Task: estimate the DFT (PBE) result for ordered Ge<sub>0.5</sub>Si<sub>0.5</sub>O<sub>2</sub> in P2<sub>1</sub>, no. 4.
Answer: volume per atom 15.5 Å^3/atom